PBEsol gives an Al substitutional on Co (site 7 of 7) in Rh2Co7Ag3 (No. 156) (dopant: Al, 4.76%) an electronic density of states near the Fermi level (within about 0.4 eV) of 0.979 states/eV per atom, a spin polarization near the Fermi level of -48.35 %, a net spin magnetisation per cell of 36.23 μB and a maximum site-projected spin moment of 1.795 μB.
PBEsol gives perovskite Ti3AlN an electronic density of states near the Fermi level (within about 0.4 eV) of 0.937 states/eV per atom.
r2SCAN predicts that Al substituting for In in InAu2Bi (P-6m2) (1 in 8) (remark: doubtful) has an electronic density of states near the Fermi level (within about 0.4 eV) of 0.339 states/eV per atom.
vdW-DF2 predicts that Co substituting for Ni in NiIrGe (P4/nmm) (12.5% Co) (remark: doubtful: the average over energy may be far from the value at the Fermi level itself, and can even change the other way) has an electronic density of states near the Fermi level (within about 0.4 eV) of 0.820 states/eV per atom.
LDA gives Sb substituting for W in TaWTe4 (P-6m2) (1 in 4) an electronic density of states near the Fermi level (within about 0.4 eV) of 0.603 states/eV per atom.
r2SCAN predicts that Ti2C (Fd-3m) has an electronic density of states near the Fermi level (within about 0.4 eV) of 0.512 states/eV per atom.
WC gives MnFeCo6Pt2Ni6 (No. 121) an electronic density of states near the Fermi level (within about 0.4 eV) of 1.275 states/eV per atom, a spin polarization near the Fermi level of -31.43 % and a maximum site-projected spin moment of 2.645 μB.
PBE gives a Fe substitutional on W in TaW (No. 65) (dopant: Fe, 25%) an electronic density of states near the Fermi level (within about 0.4 eV) of 0.694 states/eV per atom, a spin polarization near the Fermi level of 15.22 %, a net spin magnetisation per cell of 0.734 μB and a maximum site-projected spin moment of 1.231 μB.
WC gives Mo3Al (No. 71) an electronic density of states near the Fermi level (within about 0.4 eV) of 0.721 states/eV per atom.
PBE predicts that a Bi substitutional on Ge in Si2CGe (No. 156) (on 1 of 9 sublattice sites) has an electronic density of states near the Fermi level (within about 0.4 eV) of 0.265 states/eV per atom.
SCAN gives a neutral Si vacancy in WSiC2 (R3m) (28-atom cell) an electronic density of states near the Fermi level (within about 0.4 eV) of 0.342 states/eV per atom.
PBEsol gives a Hf substitutional on Sc in C14 ScRu2 (dopant: Hf, 25%) an electronic density of states near the Fermi level (within about 0.4 eV) of 1.020 states/eV per atom.
PBEsol predicts that Li substituting for Ag in Pt2ZnAg (P4/mmm) (1 in 8) has an electronic density of states near the Fermi level (within about 0.4 eV) of 0.448 states/eV per atom.
LDA predicts that a neutral Zr vacancy in Zr4H7O (P-43m) (24-atom cell) (remark: doubtful) has an electronic density of states near the Fermi level (within about 0.4 eV) of 0.261 states/eV per atom.
PBE gives HfTaSi (No. 62) an electronic density of states near the Fermi level (within about 0.4 eV) of 0.495 states/eV per atom.
LDA gives perovskite YTiO3 (No. 62) an electronic density of states near the Fermi level (within about 0.4 eV) of 0.526 states/eV per atom.
r2SCAN gives a vanadium substitutional on W in WMoN2 (No. 25) (on 1 of 8 sublattice sites) an electronic density of states near the Fermi level (within about 0.4 eV) of 0.530 states/eV per atom.
PBEsol gives a Zn substitutional on In in Ti2InN MAX phase (dopant: Zn, 12.5%) an electronic density of states near the Fermi level (within about 0.4 eV) of 0.492 states/eV per atom.
PBE gives YNbC2 (No. 166) an electronic density of states near the Fermi level (within about 0.4 eV) of 0.195 states/eV per atom.
PBEsol predicts that an Al substitutional on Si (site 3 of 4) in Si6C5Ge (No. 25) (on 1 of 24 sublattice sites) has an electronic density of states near the Fermi level (within about 0.4 eV) of 0.057 states/eV per atom.
PBEsol predicts that a Pb substitutional on Al (4-fold site) in Pt2TiAl6 (No. 12) (on 1 of 24 sublattice sites) has an electronic density of states near the Fermi level (within about 0.4 eV) of 0.617 states/eV per atom.
PBE gives a neutral Bi vacancy (6-fold site) in Sc2GaBi3 (P-6m2) (24-atom cell) an electronic density of states near the Fermi level (within about 0.4 eV) of 0.638 states/eV per atom.
r2SCAN gives Co2PtNiSi4 (No. 6) an electronic density of states near the Fermi level (within about 0.4 eV) of 0.249 states/eV per atom.
PBE predicts that Bi substituting for S in NbMoSe2S2 (P-6m2) (25% Bi) has an electronic density of states near the Fermi level (within about 0.4 eV) of 0.519 states/eV per atom.
PBE predicts that Ru substituting for Co (site 1 of 5) in TiTa2Co9 (P3m1) (11.1% Ru) has an electronic density of states near the Fermi level (within about 0.4 eV) of 1.273 states/eV per atom, a spin polarization near the Fermi level of -10.89 %, a net spin magnetisation per cell of 1.286 μB and a maximum site-projected spin moment of 1.439 μB.
r2SCAN gives neutral Tl on the Pd site (12-fold site) in Pd5TlAs (No. 123) (supercell of 28 atoms) an electronic density of states near the Fermi level (within about 0.4 eV) of 0.289 states/eV per atom.
r2SCAN predicts that La2Zn6SnGe2 (Amm2) has an electronic density of states near the Fermi level (within about 0.4 eV) of 0.170 states/eV per atom and an enthalpy of mixing ΔH_mix from the P-62m end members La2Zn6Ge3 and La2Zn6Sn3 of 9.284 meV per atom.
AM05 predicts that a neutral Ge interstitial in SnSi4C2Ge3 (Cm) (30-atom cell) has an electronic density of states near the Fermi level (within about 0.4 eV) of 0.076 states/eV per atom.
r2SCAN predicts that WMo3Te8 (No. 6) has an electronic density of states near the Fermi level (within about 0.4 eV) of 0.275 states/eV per atom.
r2SCAN predicts that TiNbAlC (No. 187) has an electronic density of states near the Fermi level (within about 0.4 eV) of 0.326 states/eV per atom.
BLYP predicts that V2CoNiSiGe (I212121) (remark: doubtful) has an electronic density of states near the Fermi level (within about 0.4 eV) of 0.699 states/eV per atom and a spin polarization near the Fermi level of 61.91 %.
PBEsol gives an Al substitutional on Si (next to 4 Si and 8 Ti) in Ti4Si3Ge (No. 69) (dopant: Al, 8.33%) an electronic density of states near the Fermi level (within about 0.4 eV) of 0.607 states/eV per atom.